Simulation summary

Q: What does HSEsol give for sulfur substituting for chlorine in a sheet of LiO2Cl (1 of 8 replaced) (remark: doubtful)?
A: The ionization potential is 5.19 eV.

Task: estimate the DFT (PBEsol) result for a Sr2Zn3As2O2(100) slab (space group I4/mmm, No. 139) (8.1 Å slab).
Answer: ionization potential 3.81 eV

Q: What does DFT-LDA give for the (11-20) surface of Sr2Zn2GeSn (space group P-6m2) (4.5 Å film)?
A: The ionization potential is 3.43 eV.

Task: estimate the DFT (PBEsol) result for Ge substituting for P (site 2 of 4) in a sheet of SiP2 (1 in 32).
Answer: ionization potential 5.08 eV